Q: What does DFT (r2SCAN) give for neutral interstitial nickel (Ni$_{\mathrm{i}}$) in NaNiO$_6$I (P312) (27-atom host supercell)?
A: The total spin moment m$_s$ of the cell is 4 μ_B and the highest spin magnetic moment among all atomic sites is 0.918 μ_B.